{"compound": "Sb substituting for Si at the coincidence interface of Si-terminated NiSi2(111) with Ti-terminated TiN(111)", "system": "most stable site, one solute atom per 0.88 nm², matched at 7:12 surface cells, rotated by 10.9°, TiN strained by -2.8% and -2.8%", "method": "r²SCAN", "remark": "an idealized interface, with no sites tried inside the TiN", "r_min(Sb–Ni) measured from the solute [Å]": 2.46, "r_min(Sb–Ti) measured from the solute [Å]": 2.72, "r_min(Sb–Si) measured from the solute [Å]": 2.87, "Bader charge on the Sb solute atom [e]": -0.41, "atomic volume of the Sb solute (Voronoi) [Å³]": 16.5}